Calculated properties

tetragonal KCa2Au4 [I4/mmm]
functional: PBEsol
bulk elastic modulus: 40 GPa

monoclinic NiV2O6 (nickel(II) metavanadate) [C2/m]
functional: r2SCAN+U
calculated minimum direct band gap: 2.66 eV

monoclinic Ag2Al2TeS3 [C2]
functional: r2SCANh
mean atomic volume: 23.3 Å3/atom

cubic Gd4Si3O12 [I-43d]
functional: HSE06
mean atomic volume: 13.6 Å3/atom

rhombohedral Bi3B4Br5(3-2-15) slab [R3]
functional: r2SCAN+rVV10
remark: perhaps lowered by a distortion
surface energy σ: 0.26 J/m2

trigonal NaTh2Ga2Ge2N2 [P-3m1]
functional: r2SCAN
bulk elastic modulus: 49 GPa

LiZn2BS4 [Pmc21]
functional: r2SCAN
mean atomic volume: 17.3 Å3/atom

orthorhombic PbWTe3 [Pnma]
functional: r2SCAN+rVV10
magnetic moment: 0.00 μB per atom

rhombohedral Sr3GeN3 [R-3]
functional: G0W0@r2SCAN (with r2SCAN's spin-orbit coupling added)
calculated min. direct gap (G0W0, incl. SOC): 1.23 eV
calculated ΔEg (direct minus fundamental, SOC-corrected G0W0): 0.29 eV

orthorhombic Zn5In4As4Te5 [Imm2]
functional: r2SCAN+rVV10
formation energy per atom: -0.45 eV/atom

trigonal Zn4ScTe6 [P-3m1]
functional: r2SCAN
mean atomic volume: 29.2 Å3/atom

tetragonal Rb2PtH4(101) slab [P42/mnm]
functional: r2SCAN
surface energy σ: 0.16 J/m2